monoclinic NiSe₆V₂ in C2/m, Hf replacing vanadium (Hf_{V}), site fraction 1/6 by rVV10 => density of states within about 0.4 eV of the Fermi level 0.419 states/eV per atom
hexagonal Fe₆MgP₄ in P6̄m2 by r2SCAN meta-GGA => density of states within about 0.4 eV of the Fermi level 0.855 states/eV per atom
orthorhombic Co₅Ti (100) surface in Cmmm, 7.0 Å thick layer by GGA-PBEsol (remark: doubtful) => surface energy 2.97 J/m2
Ba3SnO in Imma, neutral Ba vacancy (13-fold site), 30-atom cell, from the pure elements by BLYP+D3 (remark: doubtful: it includes the strain energy of another functional's geometry) => formation energy 1.81 eV
monoclinic Co₂Ge₄Ti₂Zr in C2/m by PET-OMat-S (machine-learned potential) => transverse speed of sound in a polycrystal 2.906 km/s, elastic Debye temperature 389.3 K
tetragonal Mg₂PtSiSr in I4mm by GGA-PBEsol (remark: without LO-TO splitting) => highest zone-center phonon frequency 331 cm-1
hexagonal KMo₃Te₃ in P6₃/m by r2SCAN meta-GGA => formation energy -0.59 eV/atom
monoclinic Ba₃IrO₆ (010) surface in C2/m, 6.0 Å thick layer by HSE06 hybrid DFT (remark: not the ground state) => ionization energy 4.40 eV
CaMgLa2 in P4/mmm by DFT-LDA => density of states within about 0.4 eV of the Fermi level 1.348 states/eV per atom
tetragonal AgMgRbTe₂ (100) surface in I4̄m2, 9.0 Å thick layer by HSE06 hybrid DFT (remark: doubtful: the cells may differ in a second way, such as a distortion that only some of them made, so their differences needn't come from the stated change) => theoretical band gap 2.17 eV
MgPb3S4 in R-3m, (10-10) surface, 3.5 Å film by DFT-LDA => electron affinity 4.18 eV
orthorhombic BiSb₃Sc₅Te in Cmcm by PET-OMat-S (machine-learned potential) => shear modulus (Hill average) 31.29 GPa, Young's modulus (Hill average) 80.35 GPa, highest zone-centre vibration of the computed cell 204.4 cm⁻¹, energy of mixing from Sc5Bi4Te and Sc5Sb4Te in the I4/mmm structure 1.834 meV/atom, Poisson's ratio (Hill average) 0.284, longitudinal speed of sound in a polycrystal 4.181 km/s
Hf3ZrC2S2 in P3m1, neutral S-on-C antisite (next to 3 Hf and 3 Zr), 32-atom cell by AM05 => density of states within about 0.4 eV of the Fermi level 0.282 states/eV per atom
cubic Pb₃Y in Pm3̄m by GGA-PBEsol (remark: doubtful) => density of states within about 0.4 eV of the Fermi level 0.504 states/eV per atom
monoclinic NbS₅Se₅W₄ in Cm by r2SCAN+D3(BJ) => density of states within about 0.4 eV of the Fermi level 0.237 states/eV per atom
orthorhombic NiPt₂V in F222 by HISS => density of states within about 0.4 eV of the Fermi level 0.574 states/eV per atom
RhCo3PtAg in Cm, In substituting for Ag, 1 in 6 by GGA-PBEsol => density of states within about 0.4 eV of the Fermi level 1.177 states/eV per atom, spin polarisation near the Fermi level -56.95 %, largest spin moment on one atom 1.884 μB
monoclinic Co₃CsO₆ (100) surface in C2/m, 9.4 Å thick layer by HSE06 hybrid DFT => net magnetic moment 0.20 μB/atom
tetragonal AgLiO₄S in I4̄, Hg replacing Ag (HgAg), site fraction 1/5 by mBJ => net spin moment of the cell 1 μB, largest spin moment on one atom 0.580 μB
monoclinic Ti₄W (010) surface in P2₁/m, 4.6 Å thick layer by HISS (remark: doubtful: it includes the strain energy of another functional's geometry) => surface energy 2.37 J/m2
cubic PdSn₂ in Fm3̄m, neutral antisite Sn on the Pd sublattice (SnPd), calculated in a cell of 24 atoms by r2SCAN+D3(BJ) (remark: doubtful) => density of states within about 0.4 eV of the Fermi level 0.448 states/eV per atom
RbICl in P-1, Ba substituting for Rb, 1 in 10 by r2SCAN+D3(BJ)-ATM => net spin moment of the cell 1 μB, largest spin moment on one atom 0.418 μB
Al₅CuRu₄, (110)-oriented film, thickness ≈ 9 Å, indexed as {310} in the underlying cubic cell, Ir substituted for the outermost Ru by HSE12s => density of states within about 0.2 eV of the Fermi level 0.255 states/eV per atom
orthorhombic AlInPSb in Pmm2, neutral vacancy on the In sublattice (VIn) (site 1 of 3), 24-atom supercell, referenced to the pure elements by GGA-PBEsol => formation energy 1.20 eV